[SevenNet-l3i5 (machine-learned potential)] Mo1 O6 Ta1 V2 [#146], at 7.5 GPa (remark: without LO-TO splitting): highest-frequency Γ mode without LO–TO splitting = 711 cm-1
[DFT (PBEsol)] Ag1 Ca1 Sn1 [#5]: average volume per atom = 23.6 A^3/atom
[mBJ] Ga4SnAs2Se [I-42m]: electron effective mass = 0.07 m0
[DFT (PBEsol)] Au2 Ti1 Zn1 [#123], on the lattice of ScAu2Zn: nearest-neighbor distance averaged over all atoms = 2.804 Å, average Ti-site bond length (14 nearest neighbors) = 3.002 Å
[DFT (PBEsol)] As2 Ba1 Cr1 Ni1 [#119], at 12 GPa: net spin moment = 0.35 μB/atom
[vdW-DF3-opt1] BeZn4SeTe4 [Imm2]: calculated energy gap = 1.27 eV
[DFT (PBEsol)] Hf1 Lu2 O5 [#15]: average volume per atom = 13.4 A^3/atom
[DFT-LDA] Cd2 O5 Zn3 [#8], +2.4% uniaxial strain along [100] (remark: doubtful: the gap is so narrow that the bands may be crossed or inverted): calculated minimum direct band gap = 0.063 eV [experiment: Cd0.4Zn0.6O (alloy, wurtzite, P63mc): optical gap 2.95 eV (direct, electrodeposited polycrystalline film, optical transmission)]